Computed values

Task: estimate the r²SCAN+SOC result for AuCuZn2 in Pmmn.
Answer: DOS near E_F (about ±0.4 eV) 0.259 states/eV per atom

Q: What does r²SCAN+D3(BJ) give for Nb4Se3S5 in Cm?
A: The DOS near E_F (about ±0.4 eV) is 0.514 states/eV per atom.

Task: estimate the TM result for TaVPt6 in Cmmm.
Answer: DOS near E_F (about ±0.4 eV) 0.662 states/eV per atom, spin polarization near the Fermi level 21.07 % and largest single-site spin moment (m_max) 0.917 μ_B

Q: What does HSE06 hybrid DFT give for Y6Zn3AlGa2 in Immm (+3.6% uniaxial strain along [001], other dimensions held)?
A: The DOS near E_F (about ±0.4 eV) is 0.486 states/eV per atom, the strain energy per atom is 11.86 meV atom⁻¹ and the uniaxial tensile stress (negative in compression) is 4.420 GPa.

Task: estimate the HSE12s result for KNaN2Cl in C2/m.
Answer: DOS near E_F (about ±0.4 eV) 0.329 states/eV per atom and alloy formation enthalpy from the C2/m parent compounds K2N2Cl and Na2N2Cl 18.93 meV atom⁻¹

Q: What does DFT (PBEsol) give for BaSrCuO2Se in I4/mmm (+0.5% biaxial strain in the (001) plane)?
A: The DOS near E_F (about ±0.4 eV) is 0.358 states/eV per atom, the strain energy per atom is 0.632 meV atom⁻¹ and the mean in-plane stress σ_∥ (positive = tensile) is 1.005 GPa.

Q: What does r²SCAN+SOC give for Ni5Sn in Cmmm?
A: The DOS near E_F (about ±0.4 eV) is 0.966 states/eV per atom, the largest single-site spin moment (m_max) is 0.482 μ_B and the maximum magnitude of the site-projected orbital moment is 0.033 μ_B.

Q: What does OFR2 give for VPt in P4/nmm?
A: The DOS near E_F (about ±0.4 eV) is 0.880 states/eV per atom.

Q: What does r2SCAN meta-GGA give for Ti3GaC2 in P6_3/mmc?
A: The DOS near E_F (about ±0.4 eV) is 0.277 states/eV per atom.

Task: estimate the DFT-LDA result for Ti6CN5 in P-3m1.
Answer: DOS near E_F (about ±0.4 eV) 0.366 states/eV per atom

Q: What does rMS-RPBEl give for Ba3CaFe2Se9 in P3m1 (remark: not the ground state)?
A: The DOS near E_F (about ±0.4 eV) is 0.494 states/eV per atom and the largest single-site spin moment (m_max) is 3.083 μ_B.

Task: estimate the LDA (VWN) result for LuSc4 in I4/mmm.
Answer: DOS near E_F (about ±0.4 eV) 1.718 states/eV per atom

Q: What does rSCAN give for RuRh in P4/mmm?
A: The DOS near E_F (about ±0.4 eV) is 1.075 states/eV per atom.

Q: What does DFT (PBEsol) give for LaRh2PtB in P4/mmm?
A: The DOS near E_F (about ±0.4 eV) is 0.218 states/eV per atom.

Q: What does HSE06 hybrid DFT give for Sc2HgAl in P4/mmm?
A: The DOS near E_F (about ±0.4 eV) is 0.467 states/eV per atom.

Task: estimate the r2SCAN meta-GGA result for ZnPt2Si2 in C2/m.
Answer: DOS near E_F (about ±0.4 eV) 0.250 states/eV per atom

Task: estimate the DFT (PBEsol) result for Pt6ZnGa in Cmmm.
Answer: DOS near E_F (about ±0.4 eV) 0.922 states/eV per atom, G_VRH 35.76 GPa, Young's modulus E in the Hill approximation 102.2 GPa, max. Γ phonon freq. (computed cell) 197.9 cm-1, Poisson's ratio (Voigt–Reuss–Hill average) 0.429 and polycrystalline P-wave velocity 3.965 km/s

Task: estimate the WC result for WCr5 in Cmmm (remark: doubtful: the run may have ended in a false, metastable or unconverged electronic or spin state).
Answer: DOS near E_F (about ±0.4 eV) 0.904 states/eV per atom and largest single-site spin moment (m_max) 0.000 μ_B

Task: estimate the WC result for TiZn5 in P2/m.
Answer: DOS near E_F (about ±0.4 eV) 0.463 states/eV per atom

Task: estimate the r²SCAN+SOC result for Ga6AsP2Sb3 in C2/m.
Answer: DOS near E_F (about ±0.4 eV) 0.403 states/eV per atom

Task: estimate the DFT (PBEsol) result for HfMoGe in Pnma (+4.5% biaxial strain in the (100) plane, other dimensions held).
Answer: DOS near E_F (about ±0.4 eV) 0.529 states/eV per atom, strain energy per atom 81.78 meV atom⁻¹ and mean in-plane stress σ_∥ (positive = tensile) 15.60 GPa

Q: What does r2SCAN meta-GGA give for Sr2PdPtGe6 in Amm2?
A: The DOS near E_F (about ±0.4 eV) is 0.320 states/eV per atom, the G_VRH is 35.29 GPa, the Young's modulus E in the Hill approximation is 92.83 GPa, the max. Γ phonon freq. (computed cell) is 233.6 cm-1, the alloy formation enthalpy from the I4mm parent compounds SrPdGe3 and SrPtGe3 is 1.443 meV atom⁻¹ and the Poisson's ratio (Voigt–Reuss–Hill average) is 0.315.

Q: What does BEEF-vdW give for YHfP2 in C2/m?
A: The DOS near E_F (about ±0.4 eV) is 0.349 states/eV per atom.

Q: What does mBEEF give for IrRhPt10 in I4/mmm (+3% biaxial strain in the (001) plane, other dimensions held)?
A: The DOS near E_F (about ±0.4 eV) is 1.531 states/eV per atom.